Calculated properties

Compound, Case, Functional, Remark, Energy of the heaped or upright form less the flat-lying form [eV]
"a 4-atom Mn cluster on bare TiN(111), ending in Ti", unreacted with the surface, PBEsol, the same calculation in r2SCAN+rVV10 missed its lab check; the slab's magnetism may be an artefact, 1.33